Calculated properties

## RuCo in R3̄m
GGA-PBEsol results
remark: not the ground state
formation energy: 0.20 eV per atom

## NiO, isolated sheet, in-plane uniaxial ε = +2.4%, ⊥ shortest lattice translation, other dimensions kept constant
WC results
magnetic moment: 0.55 μ_B/atom